Zr3Ir2CuZnGa2 (Amm2) was studied in r2SCAN, where its interband part of Im ε(ω) at a photon energy of 0.5 eV equals 39, its interband part of Im ε(ω) at a photon energy of 0.75 eV equals 33, its interband part of Im ε(ω) at a photon energy of 1 eV equals 30, its interband part of Im ε(ω) at a photon energy of 1.25 eV equals 39, its interband part of Im ε(ω) at a photon energy of 1.5 eV equals 36 and its interband part of Im ε(ω) at a photon energy of 2 eV equals 23.

Within r2SCAN, PaTcSiH2 (Cmcm) is found to have a ratio of absorption cross-section to particle volume for a small sphere suspended in water at wavelengths of 400 to 700 nm of 16 μm²/μm³ and a ratio of absorption cross-section to particle volume for a small sphere suspended in water at wavelengths of 700 to 1350 nm of 4.8 μm²/μm³.